1. slab model of the monoclinic Hf$_{0.5}$Zr$_{0.5}$O$_{2}$ (001) surface (P21/c, free-standing, 6 cation layers), alternating Hf and Zr planes, bare surfaces: LDA on r2SCAN+rVV10 geometries (remark: not checked against measurements) surface energy (mean of both faces) 1.91 J/m^2, relative energy with the bulk monoclinic (P21/c) phase set to zero 527.7 meV per cation, ΔE$_{bulk}$ of the parent phase relative to the m-phase (P21/c) 0.3 meV per cation, unsigned vacuum potential jump ΔV$_{vac}$ between opposite faces 0.08 eV
2. slab model of the antipolar orthorhombic Pbca HfO$_{2}$ (100) surface (free-standing, 6 cation layers), orientation given for a 10.0 × 5.2 × 5.0 Å bulk cell, each surface carrying 2 adsorbed HF per 26 Å²: HSE06 on r2SCAN+rVV10 geometries (remark: not checked against measurements) surface energy (mean of both faces, relative to the crystal and free HF at 0 K) -0.81 J/m^2, total energy referenced to the bulk monoclinic (P21/c) crystal and isolated HF molecules at T = 0 K -164.7 meV per cation, ΔE$_{bulk}$ of the parent phase relative to the m-phase (P21/c) 57.8 meV per cation, binding energy per adsorbed HF relative to the pristine film (negative for favorable binding) -2.269 eV